Compound  Symmetry  Functional  C11 [GPa]  C12 [GPa]  C13 [GPa]  C33 [GPa]  C44 [GPa]
hexagonal strontium manganese sulfide (SrMnS3)  P63mc  MACE-MPA-0 (machine-learned potential)  -191.4  303.9  20.89  66.36  -14.62